Computed values

InSn2Te3 (11-20) in P-3m1, thickness t = 8.8 Å / GGA-PBEsol / work function: 4.4 eV